First-principles data

gas-phase dissociation Zr(CF3)(OMe)3 → Zr(OMe)3 + CF3; ωB97M-V//ωB97X-D3(BJ) (remark: not checked against measurements); bond dissociation energy at 0 K: 3.33 eV
dissociation of GeH(NH2)3 into Ge(NH2)3 and H in the gas phase; CCSD(T)//ωB97X-D3(BJ) (remark: not checked against measurements); bond dissociation energy at 0 K: 3.51 eV
gas-phase dissociation TiF4(py) → TiF4 + pyridine, py: pyridine; B2GP-PLYP-D3(BJ)//ωB97X-D3(BJ) (remark: not checked against measurements); bond dissociation energy at 0 K: 0.90 eV
gas-phase dissociation ZrCpBr → ZrBr + Cp; r2SCAN-D4//ωB97X-D3(BJ) (remark: not checked against measurements; a ground state's spin is unsure); bond dissociation energy at 0 K: 4.76 eV
gas-phase dissociation Ge(OH)(dmamp) → Ge(dmamp) + OH, dmamp: 1-dimethylamino-2-methyl-2-propoxo; ωB97M-V//ωB97X-D3(BJ) (remark: not checked against measurements); bond dissociation energy at 0 K: 4.47 eV
gas-phase dissociation AlBr3(PMe3) → AlBr2(PMe3) + Br; r2SCAN-D4//ωB97X-D3(BJ) (remark: not checked against measurements); bond dissociation energy at 0 K: 4.45 eV
gas-phase dissociation SnCl2(OtBu) → SnCl2 + OtBu; PBE0-D3(BJ)//ωB97X-D3(BJ) (remark: not checked against measurements); bond dissociation energy at 0 K: 1.37 eV
gas-phase dissociation InMe(OSiH3) → InMe + SiH3O; r2SCAN-D4//ωB97X-D3(BJ) (remark: not checked against measurements); bond dissociation energy at 0 K: 2.81 eV
dissociation of AlClI into AlCl and I in the gas phase; PBE0-D3(BJ)//ωB97X-D3(BJ) (remark: not checked against measurements); bond dissociation energy at 0 K: 1.75 eV
the gas-phase dissociation MnI(CO)5 → Mn(CO)5 + I; r2SCAN-D4//ωB97X-D3(BJ) (remark: not checked against measurements); bond dissociation energy at 0 K: 2.17 eV
dissociation of SbOF into SbF and O in the gas phase; CCSD(T)//ωB97X-D3(BJ) (remark: not checked against measurements); bond dissociation energy at 0 K: 4.78 eV
gas-phase dissociation WCpH2 → WCpH + H; PBE0-D3(BJ)//ωB97X-D3(BJ) (remark: not checked against measurements; a ground state's spin is unsure); bond dissociation energy at 0 K: 2.94 eV